Computed values

crystal	space group	case	method	defect formation energy with EF halfway between the VBM and CBM [eV]
Cu2InAlSe4	I-4	Si on Al's site, in the growth that favours it most	r2SCAN with HSE06 band edges	0.43